Calculated properties

Task: estimate the hybrid DFT (HSE06) result for a neutral native zinc interstitial in monoclinic Hf₃Pt₂PdZnIn₂ (Cm) (27-atom supercell, referenced to the pure elements) (remark: doubtful: it includes the strain energy of another functional's geometry).
Answer: formation enthalpy 2.57 eV

Q: What does hybrid DFT (HSE06) give for a neutral manganese vacancy in tetragonal Cu₂MnSiS₄ (I4̄2m) (32-atom supercell, referenced to the pure elements) (remark: doubtful: it includes the strain energy of another functional's geometry)?
A: The formation enthalpy is 3.79 eV.

Q: What does DFT (r2SCAN) give for a neutral indium vacancy (site 2 of 2) in tetragonal MgIn₂Po₄ (I4̄) (35-atom supercell, referenced to the pure elements)?
A: The formation enthalpy is 2.37 eV.

Task: estimate the DFT (PBEsol) result for a neutral titanium-on-ruthenium antisite defect in tetragonal TiRuRhZn (P4mm) (32-atom supercell, referenced to the pure elements).
Answer: formation enthalpy 0.24 eV

Q: What does DFT-LDA give for a neutral Ta vacancy in TiTaCu2Ge4 (P4mm) (32-atom cell, from the pure elements) (remark: doubtful: it includes the strain energy of another functional's geometry)?
A: The formation enthalpy is 2.44 eV.

Q: What does LAK give for a neutral sulfur-on-selenium antisite defect (site 2 of 3) in trigonal ordered HfTaS₂.₅Se₁.₅ (P3m1) (36-atom supercell, referenced to the pure elements) (remark: doubtful: it includes the strain energy of another functional's geometry)?
A: The formation enthalpy is -0.74 eV.

Q: What does DFT (PBEsol) give for a neutral palladium vacancy (next to 8 Au, 2 Mg and 2 Pd) in monoclinic Mg₂Pd₅Au₅ (C2/m) (36-atom supercell, referenced to the pure elements)?
A: The formation enthalpy is 1.28 eV.

Task: estimate the mBEEF result for a neutral V vacancy in Nb3V2N5 (P-6m2) (40-atom cell, from the pure elements) (remark: doubtful: it includes the strain energy of another functional's geometry).
Answer: formation enthalpy 3.93 eV

Task: estimate the PET-MAD-S 1.6 (machine-learned potential) result for a neutral molybdenum vacancy (3-fold site) in rhombohedral Zr₂Mo₂C₃ (R3m) (28-atom supercell, referenced to the pure elements).
Answer: formation enthalpy 2.90 eV

Task: estimate the DFT-LDA result for a neutral oxygen vacancy (next to 3 Cd and 1 Sn) in triclinic CdSnO₂ (P1) (24-atom supercell, referenced to the pure elements) (remark: doubtful: it includes the strain energy of another functional's geometry).
Answer: formation enthalpy 3.93 eV

Q: What does DFT (r2SCAN) give for a neutral chromium vacancy in C15 ZrCr₂ (Fd3̄m) (24-atom supercell, Cr-rich conditions)?
A: The formation enthalpy is 3.37 eV.

Q: What does hybrid DFT (HSE06) give for a neutral P vacancy (next to 1 Ga and 3 In) in In5GaP6 (C222) (24-atom cell, from the pure elements) (remark: doubtful: it includes the strain energy of another functional's geometry)?
A: The formation enthalpy is 2.89 eV.

Q: What does TM give for a neutral C vacancy (site 3 of 4) in Zr7TaC4N4 (Pm) (32-atom cell, from the pure elements) (remark: doubtful: it includes the strain energy of another functional's geometry)?
A: The formation enthalpy is 0.70 eV.

Task: estimate the PET-MAD-S 1.6 (machine-learned potential) result for a neutral nitrogen vacancy (site 1 of 2) in hexagonal Zr₄InN₃ (P6₃/mmc) (48-atom supercell, referenced to the pure elements).
Answer: formation enthalpy 3.12 eV

Task: estimate the hybrid DFT (HSE06) result for a neutral molybdenum vacancy (site 2 of 2) in trigonal WMo₂SnS₈ (P3m1) (36-atom supercell, referenced to the pure elements) (remark: doubtful: it includes the strain energy of another functional's geometry).
Answer: formation enthalpy 6.02 eV

Task: estimate the DFT (r2SCAN) result for a neutral aluminum vacancy (next to 2 As and 2 P) in orthorhombic ordered AlP₀.₂₅As₀.₅Sb₀.₂₅ (Amm2) (32-atom supercell, referenced to the pure elements).
Answer: formation enthalpy 4.52 eV